| Crystal | Symmetry | Functional | Result |
|---|---|---|---|
| tetragonal Au2ZnF8 | P4/mcc | r2SCAN | mean electron effective mass 1.40 electron masses |
| orthorhombic PtRuNiTi | Pmmm | r2SCAN | mean Bader charge (Ti) 1.55 e; mean Bader charge (Ni) -0.07 e; mean Bader charge (Ru) -0.40 e; mean Bader charge (Pt) -1.07 e |
| TiNbPd | P4/nmm | r2SCAN | calculated band gap 0.00 eV |
| monoclinic Al4BaTe7 | Pc | r2SCAN+rVV10 | elastic constant (C11) 57.8 GPa; elastic constant (C12) 18.0 GPa; elastic constant (C13) 15.8 GPa; elastic constant (C22) 46.9 GPa; elastic constant (C23) 16.1 GPa; elastic constant (C33) 44.7 GPa |
| BaSrAgAu | F-43m | r2SCAN | formation energy -0.48 eV per atom |
| Pd4CuGaP | P4/mmm | r2SCAN | field gradient Vzz (Cu) -1.03 ×10²¹ V/m²; field gradient's asymmetry (Cu) 0.00; quadrupole coupling size (Cu) 5.50 MHz; highest NQR line (Cu) 2.75 MHz; field gradient Vzz (Ga) -2.38 ×10²¹ V/m²; field gradient's asymmetry (Ga) 0.00 |
| tavorite VPO4F | - | r2SCAN+U | mean spins with what they induce (V) 1 μB |
| SrNi4P6 | C2/c | r2SCAN | distance to the next valence band 0.07 eV |
| AgAu4Zn10 | R-3m | r2SCAN | volume 18.0 Å³ per atom |
| orthorhombic CoZnCl4 | C222_1 | r2SCAN+U+rVV10 | distance to the next valence band of its spin 0.07 eV |
| hexagonal Zn3PtIr2Y3 | P-62m | r2SCAN | permittivity at 633 nm (ε1) -7.7; permittivity at 633 nm (ε2) 19 |
| monoclinic Sn2Cd2SbP3 | C2 | r2SCAN+rVV10 shifted to the HSE06 gap | refractive index at long wavelengths 3.41; electronic permittivity 11.6; refractive index at 589 nm 4.36; birefringence at long wavelengths 0.097; birefringence at 589 nm 0.304; onset of direct absorption at 1 per μm 0.93 eV |